Formula; Space group; Case; Theory; Remark; Result; measured
Zn2SiO4-V; Imma; Co substituting for Zn (site 2 of 3), 1 in 8; r2SCAN; -; "lattice constant a 5.752 Å; lattice constant b 11.51 Å; lattice constant c 8.381 Å; mean distance from the doped site to its 6 nearest neighbours 2.104 Å; change in volume per atom -0.132 %"; -
La6IrCoPt2; R3; Y dopant on a La site (site 2 of 2), 1 of 24 replaced; r2SCAN; -; "lattice constant a 7.257 Å; mean distance from the doped site to its 4 nearest neighbours 2.861 Å; change in volume per atom -0.661 %"; -
Au7Al3; P6_3mc; -; r2SCAN; -; "lattice constant a 8.325 Å; lattice constant c 5.886 Å"; -
NiPdTl12; I4/mmm; -; r2SCAN; doubtful: the k-mesh, or the interpolation on it, may be too coarse; "lattice constant a 6.664 Å; lattice constant c 17.23 Å"; -
Mo6PtAl; P-4m2; -; r2SCAN; -; "lattice constant a 4.966 Å; lattice constant c 9.948 Å"; -
SrMoN3; P1; As substituting for N (site 4 of 6), 1 in 18; r2SCAN; -; "lattice constant a 3.683 Å; lattice constant b 6.438 Å; lattice constant c 6.802 Å; mean distance from the doped site to its nearest neighbour 2.272 Å; change in volume per atom 4.455 %"; -
Mg8PdAu2; Immm; -; r2SCAN; -; "lattice constant a 4.476 Å; lattice constant b 7.460 Å; lattice constant c 12.56 Å; density 5.504 g/cm³; mean distance to the nearest neighbour 2.825 Å; shortest distance between two atoms 2.803 Å"; -
β-MoB; Cmcm; Au substituting for Mo, 25% Au; r2SCAN; -; "lattice constant a 3.424 Å; lattice constant b 8.274 Å; lattice constant c 3.047 Å; mean distance from the doped site to its 7 nearest neighbours 2.484 Å; change in volume per atom 4.672 %"; -
IrAl3; P6_3/mmc; Mo dopant on an Ir site, with 25% molybdenum; r2SCAN; -; "lattice constant a 4.265 Å; lattice constant c 7.934 Å; mean distance from the doped site to its 11 nearest neighbours 2.694 Å; change in volume per atom 2.171 %"; -
ZrTi2N4; Cmcm; Se substituting for N (next to 2 Ti and 2 Zr), 1 in 24; r2SCAN; -; "lattice constant a 2.985 Å; lattice constant b 9.847 Å; lattice constant c 10.26 Å; mean distance from the doped site to its 4 nearest neighbours 2.458 Å; change in volume per atom 3.766 %"; -
B20 CoSi; P2_13; Au dopant on a Si site, 1 of 16 replaced; r2SCAN; -; "lattice constant a 4.429 Å; mean distance from the doped site to its 13 nearest neighbours 2.620 Å; change in volume per atom 3.160 %"; -
Sc5RuAu4; P4/mmm; -; r2SCAN; -; "lattice constant a 3.320 Å; lattice constant c 17.00 Å"; -
Ca2Rh3AgO8; R3m; -; r2SCAN; -; "lattice constant a 6.264 Å; lattice constant c 15.92 Å"; -
RbMoTeO6; P312; -; r2SCAN; -; "lattice constant a 5.331 Å; lattice constant c 6.168 Å; density 4.429 g/cm³; mean distance to the nearest neighbour 2.064 Å; shortest distance between two atoms 1.951 Å"; -
LaYCo2; C2; -; r2SCAN; -; "lattice constant a 4.129 Å; lattice constant b 10.59 Å; lattice constant c 3.903 Å"; -
HfZr2Ta3N6; P3m1; -; r2SCAN; -; "lattice constant a 3.048 Å; lattice constant c 16.67 Å"; -
NiSe; P-3m1; -; r2SCAN+rVV10; -; "lattice constant a 3.726 Å; lattice constant c 6.135 Å; density 6.199 g/cm³; mean distance to the nearest neighbour 2.304 Å; mean spacing of the layers 6.135 Å"; NiSe (γ, millerite type, R3m): density 7.114 g/cm³ (powder, X-ray)
NbSe2; P63/mmc; In substituting for Nb (site 2 of 2), 1 in 12; r2SCAN+D3(BJ); -; "lattice constant a 3.503 Å; lattice constant c 25.08 Å; mean distance from the doped site to its 6 nearest neighbours 2.764 Å; change in volume per atom 2.211 %"; -
MgLa2InN; P4/mmm; Pb dopant on a Mg site, 1 of 6 replaced; r2SCAN; -; "lattice constant a 5.126 Å; lattice constant c 4.630 Å; mean distance from the doped site to its 2 nearest neighbours 2.628 Å; change in volume per atom 1.285 %"; -
HfZr2MoC4; P-1; N dopant on a C site (next to 2 Hf, 1 Mo and 3 Zr), 1 of 16 replaced; r2SCAN; -; "lattice constant a 3.241 Å; lattice constant b 5.617 Å; lattice constant c 5.622 Å; mean distance from the doped site to its 6 nearest neighbours 2.322 Å; change in volume per atom -0.235 %"; -
CoPt4Ni4; I4/mmm; -; r2SCAN; -; "lattice constant a 7.961 Å; lattice constant c 3.696 Å; density 15.23 g/cm³; mean distance to the nearest neighbour 2.583 Å; shortest distance between two atoms 2.529 Å"; -
Nb4WC2N3; P3m1; Si substituting for C (site 2 of 2), 12.5% Si; r2SCAN; -; "lattice constant a 2.988 Å; lattice constant c 14.54 Å; mean distance from the doped site to its 6 nearest neighbours 2.381 Å; change in volume per atom 2.442 %"; -
Sr2SiO4; Fddd; -; r2SCAN; -; "lattice constant a 6.404 Å; lattice constant b 10.19 Å; lattice constant c 12.96 Å"; -
Cd2GeAs4; Pnma; B dopant on a Ge site, 1 of 4 replaced; r2SCAN; -; "lattice constant a 7.206 Å; lattice constant b 7.354 Å; lattice constant c 12.67 Å; mean distance from the doped site to its 4 nearest neighbours 2.131 Å; change in volume per atom -3.324 %"; -